DFT results

| Formula | Functional | Result |
|---|---|---|
| copper aluminum ditelluride (103) on a silicon(100) substrate, coincidence cell 2 | r2SCAN+rVV10 with HSE06 band edges | barrier height for holes going from CuAlTe2 to Si -0.0510 eV; barrier height for electrons going from Si to CuAlTe2 0.944 eV |
| Mg3Nb6O11(0001) on a molybdenum diselenide (0001) substrate | r2SCAN+rVV10 with HSE06 band edges | barrier height for holes going from Mg3Nb6O11 to MoSe2 0.429 eV; barrier height for electrons going from MoSe2 to Mg3Nb6O11 0.209 eV |